Computed values

crystal  space group  functional  greater of the two carriers' density-of-states masses in r2SCAN [mₑ]
vacancy-ordered double perovskite Cs₂PdBr₆  -  a calculation of effective masses (r2SCAN on HSE06+D3's structure, without spin-orbit coupling)  6.13
CsAgPdCl₆  F4̄3m, cubic  a calculation of effective masses (r2SCAN on HSE06's structure, without spin-orbit coupling)  10.42